DFT results

| crystal | symmetry | system | functional | result |
|---|---|---|---|---|
| WReSSe3 | P3m1 | - | r²SCAN+rVV10 | magnetic moment 0.15 μ_B/atom |
| double perovskite Cs₂AgAsCl₆ | - | - | SevenNet-0 (machine-learned potential) | ΔEf -1.28 eV/atom |
| Se2 Sn1 Te2 Ti1 | - | atomically thin sheet | MS2 | near-Fermi-level density of states (DOS, window half-width ≈ 0.2 eV) 0.193 states/eV per atom |
| Sn3 Y1 | No. 225 | cell parameters taken from YCd₃ | r2SCAN | lowest q = 0 optical phonon frequency ν_opt (minus sign if imaginary) 107.6 cm⁻¹ |